First-principles data

| crystal | symmetry | method | result |
|---|---|---|---|
| ABW-type LiZnPO4·H2O | - | r²SCAN shifted to the HSE06 gap | static refractive index n(0) 1.55; optical dielectric constant 2.40; real refractive index (589 nm) 1.56; Δn (long-wavelength limit) 0.019; optical birefringence at 589 nm 0.020; Abbe value 75 |
| MgCo4O8 | No. 12 | r²SCAN+U shifted to the HSE06 gap | static refractive index n(0) 2.57; optical dielectric constant 6.58; real refractive index (589 nm) 2.85; Δn (long-wavelength limit) 0.260; optical birefringence at 589 nm 0.365; E_onset (direct absorption, α = 1/μm) 2.61 eV |
| Sr2NpHfO6 | C2/m | r²SCAN shifted to the HSE06 gap | static refractive index n(0) 1.94; optical dielectric constant 3.77; real refractive index (589 nm) 1.97; Δn (long-wavelength limit) 0.020; optical birefringence at 589 nm 0.020; Abbe value 41 |
| CdIn2F4 | No. 139 | r²SCAN+rVV10 shifted to the HSE06 gap | static refractive index n(0) 2.62; optical dielectric constant 6.84; real refractive index (589 nm) 3.41; Δn (long-wavelength limit) 0.431; optical birefringence at 589 nm 0.431; E_onset (direct absorption, α = 1/μm) 1.97 eV |
| Ca2TiMoO6 | P-1 | r²SCAN+U shifted to the HSE06 gap | static refractive index n(0) 2.51; optical dielectric constant 6.29; Δn (long-wavelength limit) 0.356; optical birefringence at 589 nm 1.803; E_onset (direct absorption, α = 1/μm) 1.51 eV; theoretical excess of the optical onset over the energy gap 0.04 eV |
| Th4PaO10 | No. 87 | r²SCAN shifted to the HSE06 gap | static refractive index n(0) 2.11; optical dielectric constant 4.44; real refractive index (589 nm) 2.28; Δn (long-wavelength limit) 0.078; optical birefringence at 589 nm 0.298; E_onset (direct absorption, α = 1/μm) 2.26 eV |
| RaTe3 | No. 113 | r²SCAN+rVV10 shifted to the HSE06 gap | static refractive index n(0) 3.18; optical dielectric constant 10.1; real refractive index (589 nm) 4.14; Δn (long-wavelength limit) 0.143; optical birefringence at 589 nm 0.565; E_onset (direct absorption, α = 1/μm) 1.78 eV |
| Sr3LaBi3 | P213 | r²SCAN+rVV10 shifted to the HSE06 gap | static refractive index n(0) 3.51; optical dielectric constant 12.3; real refractive index (589 nm) 4.13; E_onset (direct absorption, α = 1/μm) 1.14 eV; theoretical excess of the optical onset over the energy gap 0.03 eV; E_onset (direct absorption, α = 10/μm) 1.58 eV |
| Y2UO6 | No. 71 | r²SCAN shifted to the HSE06 gap | static refractive index n(0) 2.26; optical dielectric constant 5.11; real refractive index (589 nm) 2.35; Δn (long-wavelength limit) 0.053; optical birefringence at 589 nm 0.057; Abbe value 17 |
| BaPb2HgF8 | No. 47 | r²SCAN shifted to the HSE06 gap | static refractive index n(0) 1.73; optical dielectric constant 2.98; real refractive index (589 nm) 1.76; Δn (long-wavelength limit) 0.011; optical birefringence at 589 nm 0.013; Abbe value 35 |
| TbYGeBr2 | P3m1 | r²SCAN+rVV10 shifted to the HSE06 gap | static refractive index n(0) 3.36; optical dielectric constant 11.3; real refractive index (589 nm) 2.40; Δn (long-wavelength limit) 0.972; optical birefringence at 589 nm 0.936; E_onset (direct absorption, α = 1/μm) 0.91 eV |
| CdNpCl6 | No. 12 | r²SCAN+rVV10 shifted to the HSE06 gap | static refractive index n(0) 1.84; optical dielectric constant 3.38; real refractive index (589 nm) 1.88; Δn (long-wavelength limit) 0.055; optical birefringence at 589 nm 0.063; Abbe value 30 |
| Na2NiF5 | No. 15 | r²SCAN+U shifted to the HSE06 gap | static refractive index n(0) 1.49; optical dielectric constant 2.22; real refractive index (589 nm) 1.51; Δn (long-wavelength limit) 0.102; optical birefringence at 589 nm 0.113; Abbe value 30 |
| Gd2NpN4 | No. 55 | r²SCAN shifted to the HSE06 gap | static refractive index n(0) 2.75; optical dielectric constant 7.59; real refractive index (589 nm) 2.93; Δn (long-wavelength limit) 0.054; optical birefringence at 589 nm 0.047; E_onset (direct absorption, α = 1/μm) 3.01 eV |
| MgAl2Se4 | No. 166 | r²SCAN+rVV10 shifted to the HSE06 gap | static refractive index n(0) 2.35; optical dielectric constant 5.51; real refractive index (589 nm) 2.48; Δn (long-wavelength limit) 0.081; optical birefringence at 589 nm 0.079; E_onset (direct absorption, α = 1/μm) 3.17 eV |
| Ba4OS3 | No. 25 | r²SCAN+rVV10 shifted to the HSE06 gap | static refractive index n(0) 2.08; optical dielectric constant 4.31; real refractive index (589 nm) 2.17; Δn (long-wavelength limit) 0.019; optical birefringence at 589 nm 0.016; Abbe value 15 |
| Na2SeI6 | R-3 | r²SCAN+rVV10 shifted to the HSE06 gap | static refractive index n(0) 2.77; optical dielectric constant 7.66; real refractive index (589 nm) 3.59; Δn (long-wavelength limit) 0.122; optical birefringence at 589 nm 0.294; E_onset (direct absorption, α = 1/μm) 2.40 eV |
| InGaI2 | No. 166 | r²SCAN+rVV10 shifted to the HSE06 gap | static refractive index n(0) 2.81; optical dielectric constant 7.87; real refractive index (589 nm) 3.31; Δn (long-wavelength limit) 0.028; optical birefringence at 589 nm 0.060; E_onset (direct absorption, α = 1/μm) 1.71 eV |
| Mg2OSe | No. 59 | r²SCAN shifted to the HSE06 gap | static refractive index n(0) 2.18; optical dielectric constant 4.76; real refractive index (589 nm) 2.26; Δn (long-wavelength limit) 0.070; optical birefringence at 589 nm 0.083; Abbe value 21 |
| BiGaCr2S6 | No. 11 | r²SCAN shifted to the HSE06 gap | static refractive index n(0) 2.91; optical dielectric constant 8.48; real refractive index (589 nm) 3.37; Δn (long-wavelength limit) 0.144; optical birefringence at 589 nm 0.185; E_onset (direct absorption, α = 1/μm) 2.21 eV |
| C10H32CuN2O14P4 | P-1 | r²SCAN+rVV10 shifted to the HSE06 gap | static refractive index n(0) 1.55; optical dielectric constant 2.40; real refractive index (589 nm) 1.56; Δn (long-wavelength limit) 0.034; optical birefringence at 589 nm 0.036; Abbe value 83 |
| Tl3Sc2UTe6 | C2/m | r²SCAN+rVV10 shifted to the HSE06 gap | static refractive index n(0) 3.37; optical dielectric constant 11.4; real refractive index (589 nm) 3.76; Δn (long-wavelength limit) 0.159; optical birefringence at 589 nm 0.363; E_onset (direct absorption, α = 1/μm) 0.88 eV |
| C13H15NO | P-1 | r²SCAN+rVV10 shifted to the HSE06 gap | static refractive index n(0) 1.75; optical dielectric constant 3.08; real refractive index (589 nm) 1.80; Δn (long-wavelength limit) 0.345; optical birefringence at 589 nm 0.398; Abbe value 24 |
| Tl2BeBr4 | No. 11 | r²SCAN shifted to the HSE06 gap + SOC | static refractive index n(0) 2.10; optical dielectric constant 4.40; real refractive index (589 nm) 2.18; Δn (long-wavelength limit) 0.046; optical birefringence at 589 nm 0.052; Abbe value 17 |